Simulation summary

formula; space group; case; functional; remark; energy relative to the ordered Cm structure [meV/atom]
triclinic ordered Ga0.5Al0.5As; P1; P1 ordered phase; WC; doubtful: it includes the strain energy of another functional's geometry; -0.068
Cd2VAsO7; C2/m; C2/m order with 0% unlike pairs; LDA; -; 10.93
triclinic AlGa3As2Sb2; P1; P1 ordering, 42% unlike pairs; r²SCAN; doubtful: it includes the strain energy of another functional's geometry; -22.34
Mg2BrCl3; P-1; -; MACE-MPA-0+D3(BJ) (machine-learned potential); -; -1.908
triclinic Ge2BiSbTe5; P1; P1 ordering, 67% unlike pairs; r²SCAN+SOC; doubtful: it includes the strain energy of another functional's geometry; -4.188
Hg2SSe; Pmn21; -; PET-OMat-S (machine-learned potential); -; -0.502
InGa2AlSb4; P1; P1 order with 67% unlike pairs; PBEsol; -; -0.205